- polar orthorhombic (Pca21) HfO2 with Al on 12.5% of the cation sites and Mo on 6.25% of the cation sites, stress-free, one quasi-random Hf26Al4Mo2O64 cell, uniform polarization reversal with the polar and spacer layers swapping roles: r2SCAN+rVV10 (remark: not checked against measurements) activation barrier for ferroelectric switching 16.6 meV per formula unit, energy of the switched state relative to the initial state, with the dopant sites unchanged -20.3 meV per formula unit, spontaneous polarisation along c, taken as half the switched charge 34.5 μC cm⁻²
- polar orthorhombic (Pca21) HfO2 with Ce on 12.5% of the cation sites, (111) film at 0% biaxial strain, one quasi-random Hf28Ce4O64 cell, uniform polarization reversal through the tetragonal structure: HSE06 on r2SCAN+rVV10 geometries (remark: not checked against measurements) activation barrier for ferroelectric switching 57.9 meV per formula unit
- Pca2₁ ZrO2 with 6.25% Eu on cation sites, compensated by vacancies on 1.56% of O sites, stress-free, one quasi-random Zr30Eu2O63 cell, uniform polarization reversal with oxygen crossing the cation planes, through Pbcm: HSE06 on r2SCAN+rVV10 geometries (remark: not checked against measurements) activation barrier for ferroelectric switching 177.4 meV per formula unit
- wurtzite AlN with Be on 8.33% of the cation sites and Zr on 8.33% of the cation sites, stress-free, one quasi-random Al40Be4Zr4N48 cell, lowest unconstrained path found for polarization reversal in 48 formula units: GGA-PBEsol (remark: not checked against measurements) activation barrier for ferroelectric switching 72.7 meV per formula unit
- Pca2₁ Hf0.5Zr0.5O2 with 12.5% La on cation sites, compensated by vacancies on 3.12% of O sites, (001) film at +2% biaxial strain, one quasi-random Hf14Zr14La4O62 cell, uniform polarization reversal with oxygen crossing the cation planes, through Pbcm: r2SCAN+rVV10 (remark: not checked against measurements; the polar phase is strongly distorted; includes an atom's hop to another site) activation barrier for ferroelectric switching 168.0 meV per formula unit, energy of the switched state relative to the initial state, with the dopant sites unchanged 48.7 meV per formula unit, spontaneous polarisation along c, taken as half the switched charge 77.0 μC cm⁻²
- Pca2₁ ZrO2 with 6.25% Mg on cation sites, compensated by vacancies on 3.12% of O sites, (001) film at 0% biaxial strain, one quasi-random Zr30Mg2O62 cell, uniform polarization reversal with oxygen crossing the cation planes, through Pbcm: r2SCAN+rVV10 (remark: not checked against measurements; the polar phase is strongly distorted; includes an atom's hop to another site) activation barrier for ferroelectric switching 137.5 meV per formula unit, energy of the switched state relative to the initial state, with the dopant sites unchanged 20.7 meV per formula unit, spontaneous polarisation along c, taken as half the switched charge 74.3 μC cm⁻²
- polar orthorhombic (Pca21) HfO2 with Al on 6.25% of the cation sites and Ta on 6.25% of the cation sites, (001) film at 0% biaxial strain, one quasi-random Hf28Al2Ta2O64 cell, lowest unconstrained path found for polarization reversal in 32 formula units: r2SCAN+rVV10 (remark: not checked against measurements) activation barrier for ferroelectric switching 45.2 meV per formula unit
- Pca2₁ ZrO2 with 3.12% Zn on cation sites, compensated by vacancies on 1.56% of O sites, (001) film at 0% biaxial strain, one quasi-random Zr31ZnO63 cell, uniform polarization reversal through the tetragonal structure: DFT-LDA (remark: not checked against measurements) activation barrier for ferroelectric switching 26.9 meV per formula unit, energy of the switched state relative to the initial state, with the dopant sites unchanged 6.9 meV per formula unit, spontaneous polarisation along c, taken as half the switched charge 51.5 μC cm⁻²